First-principles data

- dissociative electron capture by gaseous Ru(OH)3 to form the Ru(OH)2⁻ anion and neutral OH: PBE0-D3(BJ)//ωB97X-D3(BJ) (remark: not checked against measurements) thermochemical threshold at 0 K 1.58 eV
- Ag_4 cluster on uncovered β-Si3N4(0001), best structure from the search, no reaction with the substrate: rev-vdW-DF2 (remark: the same calculation in r2SCAN+rVV10 missed its lab check; the surface is metastable, as it has a lower form) energy gain per atom on clustering of isolated adatoms (positive if clustering is favourable) 0.31 eV, binding energy of one atom to the rest of the adsorbed cluster, relative to an isolated adatom (positive if bound) 0.43 eV, E_f/atom, referenced to the bulk metal 0.39 eV, per-atom atomisation energy of the adsorbed cluster into gas-phase atoms, leaving the clean slab 2.37 eV, energy required to break up into separate 2- and 2-atom clusters on the surface 0.29 eV
- silicon, Ge(Si), neutral charge state, defect density 1×10²⁰ cm⁻³: HSE06 (partly with r2SCAN force constants) + T-matrix and Boltzmann transport (remark: the same calculation in r2SCAN missed its lab check) mean defect-induced phonon scattering rate at 1 THz 0.072 ns⁻¹, mean defect-induced phonon scattering rate at 1.5 THz 0.45 ns⁻¹, mean defect-induced phonon scattering rate at 2 THz 2.0 ns⁻¹, mean defect-induced phonon scattering rate at 3 THz 53 ns⁻¹, mean defect-induced phonon scattering rate at 4 THz 89 ns⁻¹, mean defect-induced phonon scattering rate at 6 THz 44 ns⁻¹
- copper on Ru sites in the RuAl(110) / Si-terminated 3C-SiC(111) coincidence interface, area per solute 1.64 nm², supercell with 13:20 surface cells, rotation angle 16.1°, in-plane strains in SiC of 0.8% and -1.3%: r2SCAN (remark: not checked against measurements; an idealized interface, with no sites tried inside the SiC; the host has moments that may be an artifact; includes a transfer of charge that parted faces wouldn't have) energy change on moving a substitutional solute atom from bulk RuAl to the SiC fracture surface 1.03 eV
- wurtzite AlN with Zn on 25% of the cation sites and Hf on 25% of the cation sites, stress-free, one quasi-random Al24Zn12Hf12N48 cell, single domain: HSE06 (remark: the same calculation in r2SCAN+rVV10 missed its lab check) piezoelectric charge coefficient (d33) 26.1 pm/V, piezoelectric charge coefficient (d31) -9.0 pm/V, piezoelectric charge coefficient (d15) -2.9 pm/V, d33,f (clamped film, along c) 14.50 pm/V
- zirconium nitride (Fm-3m, No. 225), Cu(i): optB86b-vdW on r2SCAN geometries (remark: not checked against measurements; it pushes an atom of N off its site) impurity formation energy of Cu with μ_Cu = E_bulk(Cu) 7.21 eV
- Ti(C5Me5)(OMe)3 adsorbed on bare Cu(111), 0.67 intact molecules per nm²: r2SCAN+rVV10 distortion energy of the surface on adsorption 0.13 eV, molecular deformation energy on adsorption 0.28 eV, interaction energy between the deformed adsorbate and the deformed surface -1.93 eV, nonlocal correlation contribution to the adsorption energy (dispersion) -0.98 eV
- amorphous InZnO_x (In/Zn = 1/1), mean spectrum of 8 random O atoms, defect-free, melt-quenched sample 1, broadened by 1 eV, energy scale aligned to the experimental peak of ZnO: LAK with a full core hole on r2SCAN geometries (remark: such values missed their lab check; a learned potential made the glass) O K-edge absorption threshold (taken at a cross-section of 0.25 Mb) 531.36 eV, center of mass of the O K-edge XAS spectrum between 528 and 548 eV 538.32 eV, energy position of peak 1 of 2 in the O K-edge X-ray absorption near-edge structure 533.4 eV, O K-edge absorption peak energy (2nd of 2 peaks) 538.1 eV
- dehydrogenation of Hacac* to acac* and H* over Mo(321), Hacac: acetylacetone (enol), acac: acetylacetonate: rev-vdW-DF2 (remark: not checked against measurements) ΔE_rxn (species adsorbed separately) -1.27 eV
- an antiparallel bilayer of PtS2 in AbC CbA stacking, at -2% biaxial strain, sites lettered from the bottom, anions in capitals: optB86b-vdW (remark: not checked against measurements; sensitive to the choice of valence shells) relative energy ΔE (reference: AbC AcB stacking) 93.64 meV per unit cell, interlayer gap Δz between the interfacial atomic planes 3.661 Å
- beta-gallium oxide, C(O), O site, CN = 3 (Ga), d_avg = 1.87 Å, M = 1 μB (q = +1), 0 μB (q = 0): DD-r2SCAN (remark: one charge is never the lowest (negative U)) (0/+) defect level above the top of the valence band 2.69 eV, (0/+) defect level below the bottom of the conduction band 2.85 eV
- the reaction MoCl5* + Si* → MoCl4* + SiCl* on Si-terminated Mo3Si(110): rev-vdW-DF2 (remark: this method missed its lab check; a lower path, on which other bonds change too, may exist) transition-state energy relative to the separately adsorbed reactants 0.68 eV
- bare ruthenium(0001), reaction [C3H7O]* + HfCp(NMe2)3 → NMe2* + [C3H7O]Hf(C5H5)(NMe2)2 (HfCp(NMe2)3 = (cyclopentadienyl)tris(dimethylamido)hafnium) at a full inhibitor layer of isopropanol (bound by iPrOH → C3H7O* + ½ H2; 3.8 per nm²), in-plane cell area 1.57 nm²: r2SCAN+rVV10 (remark: an unconfirmed saddle) transition-state Bader charge of the reacting Ru atom 0.01 e, transition-state Bader charge of the reacting O atom -1.24 e, transition-state Bader charge of the reacting Hf atom 2.44 e, transition-state Bader charge of the reacting N atom -1.13 e
- gas-phase reaction [Mo(OMe)4]2 → 2 Mo(OMe)4: PBE0-D3(BJ) (remark: not checked against measurements; a ground state's spin is unsure) ΔH_diss at 298 K 194.1 kJ mol⁻¹, reaction entropy at 298 K and 1 bar 205 J/(mol K)
- SiCl2CH3 adsorbed on Si-terminated MnP-type RhSi(011) (axes b < a < c): r2SCAN+rVV10//rev-vdW-DF2 (remark: the same calculation in rev-vdW-DF2 missed its lab check; some starts fell apart, so it may be short-lived) formation energy ΔE_f with respect to gaseous CH4, SiH4, HCl and H2 -2.73 eV
- Ir (Fm-3m), free-standing 0.92 nm diameter [111] nanowire, 31 atoms per repeat: RPBE on rescaled r2SCAN geometries (remark: this method missed its lab check on elements' work functions) electron work function 4.97 eV